Computed values

Q: What does PBEsol give for K1 Mo1 O6 V1 in Cc, monoclinic?
A: The volume is 14.7 Å³/atom.